First-principles data

With r2SCAN, we obtain for PbZnTi2O6 in C2/c a nearest neighbours (Ti–O) of 1.77 Å, a nearest neighbours (Zn–O) of 1.91 Å and a nearest neighbours (Pb–O) of 2.45 Å.

With r2SCAN, we obtain for hexagonal CuPd3SrB in P6/mmm a nearest neighbours (Pd–B) of 2.18 Å, a nearest neighbours (Pd–Cu) of 2.67 Å, a nearest neighbours (Sr–Pd) of 3.14 Å and a nearest neighbours (Sr–Cu) of 3.21 Å.

Calculations on orthorhombic Zn10ScBa in Pmmm with r2SCAN yield a nearest neighbours (Zn–Zn) of 2.51 Å, a nearest neighbours (Sc–Zn) of 2.90 Å and a nearest neighbours (Ba–Zn) of 3.23 Å.

With r2SCAN, we obtain for monoclinic GaSbF6 in C2/m a nearest neighbours (Ga–F) of 1.89 Å and a nearest neighbours (Sb–F) of 2.20 Å.

Calculations on tetragonal AuPd7Te2 in I4/mmm with r2SCAN yield a nearest neighbours (Pd–Te) of 2.65 Å, a nearest neighbours (Pd–Au) of 2.83 Å and a nearest neighbours (Pd–Pd) of 2.83 Å.

Calculations on monoclinic C18H20N6O10 in C2 with r2SCAN+rVV10 yield a nearest neighbours (H–O) of 0.98 Å, a nearest neighbours (H–N) of 1.03 Å, a nearest neighbours (C–H) of 1.08 Å, a nearest neighbours (C–O) of 1.23 Å, a nearest neighbours (O–N) of 1.23 Å and a nearest neighbours (C–N) of 1.29 Å.

With r2SCAN, we obtain for rhombohedral CaPbC2O6 in R-3 a nearest neighbours (C–O) of 1.29 Å, a nearest neighbours (Ca–O) of 2.33 Å and a nearest neighbours (Pb–O) of 2.59 Å.

Calculations on orthorhombic Y3CaTe4 in Cmmm with r2SCAN+rVV10 yield a nearest neighbours (Y–Te) of 3.08 Å and a nearest neighbours (Ca–Te) of 3.09 Å.

With r2SCAN, we obtain for orthorhombic RuV2Ti in Immm a nearest neighbours (Ti–Ru) of 2.56 Å and a nearest neighbours (V–V) of 2.57 Å.

Calculations on Co2MnAl in Fm-3m with r2SCAN yield a nearest neighbours (Co–Al) of 2.45 Å and a nearest neighbours (Co–Mn) of 2.45 Å.

Calculations on tetragonal PtPd3Ca2Si4 in P-4m2 with r2SCAN yield a nearest neighbours (Pd–Si) of 2.44 Å, a nearest neighbours (Pt–Si) of 2.45 Å and a nearest neighbours (Ca–Pd) of 3.17 Å.

With r2SCAN, we obtain for orthorhombic Nb2P in Pnma a nearest neighbours (Nb–P) of 2.50 Å.

With r2SCAN, we obtain for Sc3VO in P4/mmm a nearest neighbours (Sc–O) of 2.09 Å and a nearest neighbours (Sc–V) of 3.10 Å.

Calculations on Ra3Ti2O7 in I4/mmm with r2SCAN yield a nearest neighbours (Ti–O) of 1.92 Å and a nearest neighbours (Ra–O) of 2.81 Å.

Calculations on orthorhombic AgCa3Ge3 in Cmcm with r2SCAN yield a nearest neighbours (Ge–Ge) of 2.59 Å, a nearest neighbours (Ag–Ge) of 2.75 Å and a nearest neighbours (Ca–Ge) of 3.11 Å.

Calculations on C12H8CuMo3N4O11 in P-1 with r2SCAN+rVV10 yield a nearest neighbours (C–H) of 1.08 Å, a nearest neighbours (C–N) of 1.30 Å, a nearest neighbours (C–O) of 1.36 Å, a nearest neighbours (C–C) of 1.38 Å, a nearest neighbours (Mo–O) of 1.69 Å and a nearest neighbours (Cu–O) of 1.95 Å.

Calculations on monoclinic Hg2AgNaCl6 in C2/c with r2SCAN+rVV10 yield a nearest neighbours (Hg–Cl) of 2.43 Å, a nearest neighbours (Ag–Cl) of 2.65 Å and a nearest neighbours (Na–Cl) of 2.74 Å.

Calculations on tetragonal Zn2Ni5GeB2 in P4/mbm with r2SCAN yield a nearest neighbours (Ni–B) of 2.01 Å, a nearest neighbours (Ni–Ge) of 2.43 Å and a nearest neighbours (Zn–B) of 2.45 Å.

Calculations on rhombohedral magnesium aluminium oxide in R3m with r2SCAN yield a nearest neighbours (Al–O) of 1.82 Å and a nearest neighbours (Mg–O) of 1.91 Å.

Calculations on Ir3Ge7-type trimolybdenum heptaantimonide with r2SCAN yield a nearest neighbours (Mo–Sb) of 2.80 Å.

Calculations on orthorhombic PtNi2Hf5 in Ibam with r2SCAN yield a nearest neighbours (Ni–Ni) of 2.44 Å, a nearest neighbours (Hf–Ni) of 2.54 Å and a nearest neighbours (Hf–Pt) of 2.77 Å.

Calculations on orthorhombic Ba4Sb2SiS11 in Cmc21 with r2SCAN+rVV10 yield a nearest neighbours (S–S) of 2.09 Å, a nearest neighbours (Si–S) of 2.10 Å, a nearest neighbours (Sb–S) of 2.41 Å and a nearest neighbours (Ba–S) of 3.18 Å.

Calculations on monoclinic Zn6Cu2Rh in C2/m with r2SCAN yield a nearest neighbours (Zn–Zn) of 2.58 Å, a nearest neighbours (Cu–Zn) of 2.59 Å and a nearest neighbours (Rh–Zn) of 2.59 Å.

Calculations on monoclinic potassium hexachlorotungstate(V) in C2/c with r2SCAN+U+rVV10 yield a nearest neighbours (W–Cl) of 2.31 Å and a nearest neighbours (K–Cl) of 3.18 Å.